{"formula": "single layer of NbOI₂-type NbOI₂", "case": "-1% in-plane biaxial strain, relaxed starting from a polar phase", "xc": "r2SCAN", "remark": "not checked against measurements", "2D stress along the metal-oxygen chain axis (positive if tensile) [N/m]": -1.03, "2D stress along the halogen-bridged axis (positive if tensile) [N/m]": -0.78}